DFT results

IrPtNi2Si4 (Pm), +2% biaxial strain in the (100) plane by PBE → unit-cell parameter a 5.248 Å, lattice constant b 3.564 Å, lattice parameter c 5.992 Å, crystal density 9.141 g/cm3, average nearest-neighbor distance 2.382 Å, d_min(Ir–first shell) 2.353 Å